Simulation summary

At the OFR2 level, Tl3In3Ga2C6 in Pm (remark: doubtful: it includes the strain energy of another functional's geometry) shows a heat of formation of 1.02 eV atom⁻¹.
According to DFT-r2SCAN, Ca3MgIn12 in P4/mmm (remark: doubtful) has a density of electronic states g(E) within roughly 0.4 eV on either side of the Fermi level of 0.449 states/eV per atom.
At the PET-OMAD-S (machine-learned potential) level, Sc4Zr2Al2SiC in I4/mmm shows an atomic volume of 20.4 Å³/atom.
According to HSEsol+SOC, the (110) facet of cubic elpasolite Cs2KInCl6 (15.4-Å-thick slab) has an ionization energy of 7.51 eV.
At the SevenNet-0 (machine-learned potential) level, the (11-20) surface of PdCo2NiGe2 in P3m1 (6.0 Å film) shows a surface energy per unit area of 1.23 J/m2.
According to DFT-HSE06, Ag substituting for Mg in MgY4AuZn2 in R-3m (1 in 4) has a density of electronic states g(E) within roughly 0.4 eV on either side of the Fermi level of 0.575 states/eV per atom.
According to r2SCAN+SOC, a substitutional Ta impurity at the Zr site (Ta_Zr) (next to 4 Al, 4 Pd and 4 Zr) in Zr3Pd2Al in P4/mmm (substituted fraction x = 1/12) has a density of electronic states g(E) within roughly 0.4 eV on either side of the Fermi level of 0.847 states/eV per atom.
According to DFT-r2SCAN, a substitutional Sb impurity at the Mo site (Sb_Mo) (site 3 of 4) in TiMo7N8 in P-6m2 (14.3% Sb-doped) has a doped-site bond distance d_avg, averaged over the 6 nearest neighbours of 2.669 Å and a volumetric strain based on volume per atom of 7.603 %.